Calculations on a Mo_Si center in 3C-silicon carbide (3C polytype, charge +1, spin 1/2, about D2d symmetry, nucleus: Si with 4 C at 1.88 to 1.89 Å, 4.36 Å from the atom with the most spin, mean of 4 alike) with PBEsol on HSE06 geometries yield a N↑ − N↓ in the atom's Voronoi cell of 0.000 electrons. Calculations on a S_O center in HZO (HfZrO4) [Pc, no. 7] (polar orthorhombic phase, Hf and Zr in alternate (001) planes, charge -1, spin 1/2, on the O site with 1 Hf and 2 Zr at a mean 2.11 Å, about C1 symmetry, nucleus: Hf with 7 O at 2.06 to 2.24 Å, 3.29 Å from the atom with the most spin) with DD-PBE0 on HSE06 geometries yield a N↑ − N↓ in the atom's Voronoi cell of 0.024 electrons.